DFT results

V_O defect in amorphous In-Ga-Zn oxide, In/Ga/Zn = 1/3/6, mean of the values at the individual sites by HSE06 (remark: a learned potential made the glass; not checked against measurements) → lowest single-hop vacancy migration barrier, charge +2 0.73 eV
perovskite SrTiO3:Ca (4 Ca_Sr per 8 f.u.), one quasi-random cell, (001) film at 0% biaxial strain, space group Pm by PBEsol (remark: not checked against measurements; for one orientation of the dopants) → theoretical bandgap energy 2.11 eV
clean (110) facet of W, reaction HfCl4 → HfCl3* + Cl* at a full inhibitor layer of ethanol (bound by EtOH → C2H5O* + ½ H2; 6.7 per nm²), less one molecule per cell,, in-plane cell area 1.48 nm² by rev-vdW-DF2//r2SCAN+rVV10 (remark: not checked against measurements; from a constrained structure, not a true saddle; the inhibitors move aside, over an unknown barrier; the reference layer relaxed to a lower form; the top may be a constrained point on the way into the layer) → apparent activation energy relative to the separated reactants 0.30 eV, transition-state energy difference between the inhibited and uninhibited surfaces (inhibited − uninhibited, each at its best site) 2.92 eV
titanium substituting for gallium at the 180-degree domain wall on (10-10) in wurtzite GaN, IDB* boundary (zigzag), defect carrying charge +1, sheet density of one defect per 99 Å², wall translated with a flat profile by r2SCAN on r2SCAN+rVV10 geometries (remark: not checked against measurements) → total barrier to moving the same area of domain wall with no defect present 3.418 eV
amorphous In-Ga oxide (In:Ga = 3:1), O atom (bonded to 3 In and 1 Ga; 3.30 Å from the defect) at an O vacancy (charge +2; the missing O was bonded to 3 In; nearest metals In at 2.3 Å, In at 2.4 Å, In at 2.5 Å, In at 2.8 Å and Ga at 3.7 Å) by HSE06 on r2SCAN geometries (remark: such values missed their lab check; a learned potential made the glass) → nuclear quadrupole coupling constant C_Q of ¹⁷O -2.10 MHz
the bcc Mo(110) / 9 atomic planes of O-terminated monoclinic MoO2(010) / bcc W(110) junction, listed from the bottom up, matched at 12:3:12 surface cells, strained by up to 3.8%, each crystal's close-packed rows turned from the last one's by 12° then 12° by r2SCAN (remark: this method missed its lab check; an idealized interface; a layer is distorted or partly rebuilt; a lower structure may exist) → interfacial work of adhesion between MoO2 and the underlying Mo 3.10 J m⁻², interface work of adhesion, MoO2/top W 3.19 J m⁻²
hydroxyl-terminated α-Al2O3(0001) (15.3 μ-OH/nm²), band of the bend of OH bonded to two Al and Hf (the higher in wavenumber of 2 such; 2 modes per cell) at the reacting site after the step O-H* + HfCl4 → O-HfCl3* + HCl, 1.4 nm² per periodic cell by rev-vdW-DF2 (remark: such values missed their lab check in r2SCAN+rVV10; the product may have lower forms) → harmonic band position averaged over modes with intensities as weights 1098 cm-1
amorphous HfO2 surface bearing 6.7 OH groups per nm², reaction [C6H13S]* + HfCl4 → Cl* + [C6H13S]HfCl3 at a full inhibitor layer of hexanethiol (bound by HexSH + OH* → C6H13S* + H2O; 4.2 per nm²), in-plane cell area 1.19 nm² by HSE06-D3(BJ)//r2SCAN+rVV10 (remark: not checked against measurements; in the adsorbed product the ligand only bridges to the surface; one patch of a glass that a learned potential made; other bonds change too) → reaction energy from the separated reactants to the adsorbed products -0.82 eV
free-standing rutile (P42/mnm) SnO2(001) slab with 11 cation layers, adsorbate-free by r2SCAN+rVV10 (remark: not checked against measurements) → layer-resolved ECoN averaged over both slab faces, cation layer 1 from the surface 4.0, layer-resolved ECoN averaged over both slab faces, cation layer 2 from the surface 5.9, layer-resolved ECoN averaged over both slab faces, cation layer 3 from the surface 6.0, layer-resolved ECoN averaged over both slab faces, cation layer 4 from the surface 6.0, layer-resolved ECoN averaged over both slab faces, cation layer 5 from the surface 6.0, layer-resolved ECoN averaged over both slab faces, cation layer 6 from the surface 6.0
amorphous GaZnO_x (Ga/Zn = 1/1), O atom (bonded to 3 Ga and 1 Zn at 1.96 to 2.09 Å), quenched structure 2, no defects by HSE06 on r2SCAN geometries (remark: such values missed their lab check; a learned potential made the glass) → nuclear quadrupole coupling constant C_Q of ¹⁷O 2.22 MHz
gas-phase reaction BiH2(OEt) → BiH2(OH) + C2H4 by ωB97M-V//PBE0-D3(BJ) (remark: not checked against measurements) → ΔH_rxn at 298 K 61.7 kJ/mol, Gibbs free energy of reaction at 298 K and 1 bar 15 kJ/mol, Gibbs free energy of reaction at 500 K and 1 bar -18 kJ/mol, Gibbs free energy of reaction at 700 K and 1 bar -51 kJ/mol
a-InGaZnO4 obtained at a quenching rate of 3 K ps⁻¹, Ga atom (bonded to 5 O; 3.91 Å from the defect) at an O vacancy holding one H (charge +1; as H on metal; the missing O was bonded to 1 In, 1 Ga and 2 Zn; nearest metals Ga at 1.9 Å, Zn at 2.1 Å, Zn at 2.5 Å, In at 2.6 Å and Ga at 3.5 Å) by r2SCAN (remark: not checked against measurements; a learned potential made the glass; without the cell's charged background, about 0.2 eV higher per unit of positive charge; with the core hole its sign may differ) → initial-state Ga 1s core-level binding energy shift relative to the Ga average in the defect-free film -0.45 eV, change in the atom's initial-state Ga 1s binding energy on introducing the defect 0.15 eV
TaCl5 adsorbed on the clean TiN(100) surface, non-dissociative adsorption, θ = 0.86 nm⁻² by r2SCAN+rVV10 (remark: this method missed its lab check) → Ead (negative values indicate attraction to the surface) -4.63 eV
loss of Br⁻ from BHBr on gas-phase electron attachment to leave neutral BH by B2GP-PLYP-D3(BJ)//ωB97X-D3(BJ) (remark: not checked against measurements) → thermochemical threshold at 0 K 0.48 eV
Si at the Σ3 symmetric tilt boundary with (111) boundary plane and [1-10] tilt axis in fcc Rh, areal solute density 1/0.75 nm⁻² by r2SCAN (remark: only its sign was checked against measurements; the host has moments that may be an artifact) → solute-induced change in the work of separation per solute atom in the Rice-Wang model, lowest-energy site on either fracture surface (negative = embrittling) -0.48 eV, work of separation with solute minus that without, per area (solute at the most stable site of either fracture surface) -0.10 J m⁻²
RhPb2 (space group No. 140), structure optimized with r2SCAN by HSE06 + Boltzmann transport with a constant mean free path (remark: the same calculation in r2SCAN missed its lab check; the mean Hall coefficient's sign depends on the scattering that is assumed) → weak-field ordinary Hall coefficient at 295 K with the magnetic field along the a axis 1.12 ×10⁻¹⁰ m³/C, ordinary weak-field Hall coefficient at 295 K with the field along the c axis (negative for electron-like carriers) -2.63 ×10⁻¹⁰ m³/C, orientationally averaged weak-field ordinary Hall coefficient at 295 K -0.133 ×10⁻¹⁰ m³/C
bare Ru(0001), ethanol adsorbed, 1.01 nm² cell, gas at 10 Pa by transition-state theory on r2SCAN+rVV10 → base-10 logarithm of the equilibrium fractional coverage of the intact adsorbate at 250 °C, without reactions -3.0
dissociative electron attachment to gas-phase ZrS yielding S⁻ and Zr by PBE0-D3(BJ)//ωB97X-D3(BJ) (remark: not checked against measurements; a ground state's spin is unsure; an atom's spin-orbit lowering may be too small) → thermochemical threshold at 0 K 3.70 eV
heavily tellurium-doped 3C-SiC (F-43m) with 1.56% carbon-site substitution (7.6×10²⁰ cm⁻³), non-SOC calculation, ordered array of neutral impurities, host at its undoped r2SCAN lattice constants by LAK on r2SCAN geometries (remark: not checked against measurements) → impurity scattering potential for electrons (rms matrix element times cell volume) at q = 1.44 Å⁻¹ and 0.00 eV from the conduction band edge 260 eV Å³
reaction Cu(acac)2* → Cu(CH3C(O)CHC(CH2)O)(acac)* + H* on Al-terminated θ-CuAl2(001), acac: acetylacetonate by rev-vdW-DF2 (remark: this method missed its lab check; a bond is so stretched that an adsorbate may be little more than its pieces; it probably has a faster way to split) → forward activation barrier from the adsorbed reactant 0.91 eV
bare CoSi2(111), ending in a Si-Co-Si trilayer, Si atom (bonded to H and 3 N) of intact adsorbed SiH(NMe2)3, coverage 0.91 per nm² by r2SCAN on r2SCAN+rVV10 geometries (remark: at best metastable, as a reacted form is lower) → Bader charge on Si in the ground state 2.92 e
am-Ga2O3, Ga atom (bonded to 5 O; 3.24 Å from the defect) at an O vacancy holding one H (charge -1; as H on metal; the missing O was bonded to 4 Ga; nearest metals Ga at 1.2 Å, Ga at 1.5 Å, Ga at 3.2 Å, Ga at 3.4 Å and Ga at 3.4 Å) by r2SCAN (remark: not checked against measurements; a learned potential made the glass; metals trap two of the electrons, and in HSE06 such forms are almost never as stable as charge +1; without the cell's charged background, about 0.2 eV higher per unit of positive charge; with the core hole its sign may differ) → initial-state Ga 1s core-level binding energy shift relative to the Ga average in the defect-free film 0.11 eV, change in the atom's initial-state Ga 1s binding energy on introducing the defect -0.04 eV
near-interfacial (V_O + NH) defect in a-SiO2/a-InGaZnO4 heterostructure model 2, 1.2 Å into the a-InGaZnO4 from interface 1 by TASK (remark: one site in one model; one charge is only metastable; the glass itself may hold the carrier; the same calculation in HSE06 missed its lab check) → (+1/0) charge transition level above the a-InGaZnO4 VBM -0.46 eV
c-boron nitride, substitutional sodium on the boron site, N_defect = 1e20 cm^-3, charge state -2, free-carrier scattering omitted by r2SCAN + T-matrix and Boltzmann transport (remark: this method missed its lab check on dopants that give free carriers; the defect's scattering is probably a little low) → lattice thermal conductivity at 300 K with a boundary scattering length of 20 nm 53.4 W/m-K, lattice thermal conductivity at 300 K with a boundary scattering length of 100 nm 122 W/m-K, lattice thermal conductivity at 300 K with a boundary scattering length of 1000 nm 207 W/m-K